At the optB88-vdW level, a Zn dopant on an In site in antiperovskite Ni₃InN (1/8 substitution) shows a density of states N(E) averaged over approximately EF ± 0.4 eV of 0.500 states/eV per atom.